First-principles data

At the DFT (r2SCAN) level, the (111) surface of Rh3Bi14 (Fddd) (remark: on the RhBi side of (111), next to Rh) shows a r2SCAN E_act for CH4_ads dissociation of 0.82 eV, a r2SCAN activation energy for CH4 dissociation from the gas phase of 0.64 eV, a dissociative chemisorption energy of CH4 with fragments on neighbouring sites at the r²SCAN level of 0.38 eV and a r2SCAN transition-state energy for CH4 dissociation of 0.64 eV. According to DFT (r2SCAN), TiTa6V12WS38 (001) (P1, triclinic) (remark: on the V side of (001), next to V) has a r2SCAN E_act for CH4_ads dissociation of 1.52 eV, a r2SCAN activation energy for CH4 dissociation from the gas phase of 0.98 eV, a dissociative chemisorption energy of CH4 with fragments on neighbouring sites at the r²SCAN level of 0.77 eV and a r2SCAN transition-state energy for CH4 dissociation of 0.98 eV.